Simulation summary

cubic diamond (carbon), sodium at a substitutional site, lowest-energy structure taken separately for each charge
functional: HSE06 hybrid DFT
isotropic principal value of the elastic dipole (positive if it expands the crystal) (charge 0): 30.3 eV

Y adatom on Al/Y-terminated D019 Al3Y(10-10), non-reconstructed surface, lowest-γ termination
functional: PBEsol + transition-state theory with r²SCAN vibrations
remark: the same calculation in r2SCAN missed its lab check on pure metals' adatoms
log10 of the defect's own diffusion coefficient in cm²/s at 300 °C (along [001]): -18.8
log10 of the surface mass-transport diffusivity δD in cm³/s at 100 °C (along [001], stoichiometric crystal): -53.9
log10 of the surface mass-transport diffusivity δD in cm³/s at 300 °C (along [001], stoichiometric crystal): -38.0
log10 of the surface mass-transport diffusivity δD in cm³/s at 400 °C (along [001], stoichiometric crystal): -33.6

methanol molecule adsorbed on the clean (100) surface of TiN, adsorbed without dissociation, 0.86/nm²
functional: r²SCAN+rVV10
remark: the program warned about an electronic state
deformation energy of the surface: 0.05 eV
deformation energy of the adsorbate: 0.01 eV
interaction energy of the deformed adsorbate and surface: -0.90 eV
nonlocal dispersion term of the adsorption energy: -0.21 eV
zero-point energy change on adsorption: 0.06 eV
highest harmonic wavenumber of the adsorbate: 3694 cm-1

aqueous cleavage of the Si-O bond of Si(CH3)2-O in the ring Si(CH3)2O(SiH2O)2 (a cluster model of a low-k organosilicate) by HF, 3 added explicit waters, c(etchant) = 1 mol/L, along the associative path
functional: ωB97M-V/SMD//B3LYP-D4
remark: this method missed its lab check
gas-phase electronic part of the Gibbs energy barrier at 25 °C: 89.7 kJ/mol
continuum solvation part of the Gibbs energy barrier at 25 °C: -58.5 kJ/mol
zero-point part of the Gibbs energy barrier at 25 °C: 7.7 kJ/mol
thermal enthalpy part of the Gibbs energy barrier at 25 °C: -0.2 kJ/mol
entropic (-TΔS) part of the Gibbs energy barrier at 25 °C: 52.4 kJ/mol

wurtzite Zn0.67Mg0.33O with 6.25% uncompensated vacancies on the oxygen sublattice, zero stress, single Zn32Mg16O45 SQS, monodomain state
functional: DFT-LDA
remark: not checked against measurements
elastic constant C11: 203 GPa
elastic constant C12: 114 GPa
elastic constant C13: 101 GPa
elastic constant C33: 186 GPa
elastic constant C44: 45 GPa

clean Cu(111), one impact of a neutral 15 eV Ar atom, perpendicular incidence, nominal impact point 0.1 Å from the midpoint of the top layer's widest interatomic gap, incidence axis 1.36 and 1.47 Å from Cu atoms in that layer, Ts = 0 K, depth zero at the host's topmost atom and increasing into the bulk
functional: r²SCAN molecular dynamics
remark: one trajectory, not a mean
kinetic energy of the slab (at 65.5 fs): 5.76 eV
kinetic energy of the slab (at 88.9 fs): 6.79 eV
kinetic energy of the slab (at 110.4 fs): 4.65 eV
kinetic energy of the slab (at 130.5 fs): 3.75 eV
kinetic energy of the slab (at 150.5 fs): 3.51 eV
kinetic energy of the slab (at 193.5 fs): 5.94 eV

the reaction Ni(C2H5)Cl* → NiCl* + C2H5* on Ni(111)
functional: optB88-vdW//rev-vdW-DF2
remark: the same calculation in rev-vdW-DF2 missed its lab check
activation barrier from the adsorbed reactant: 0.47 eV

aqueous reaction HF + H15FSi10 (SMILES F[Si]12[SiH2][SiH]3[SiH2][SiH]([SiH2][SiH]([SiH2]3)[SiH2]1)[SiH2]2) → H16F2Si10 (SMILES F[Si]1(F)[SiH2][SiH]2[SiH2][SiH]([SiH3])[SiH2][SiH]([SiH2]2)[SiH2]1), non-ionized species at 1 mol·L⁻¹ in pure water, solvent not modeled explicitly
functional: ωB97M-V/C-PCM//B3LYP-D4
remark: checked against only a few measurements
Gibbs energy of reaction at 25 °C: -88.0 kJ/mol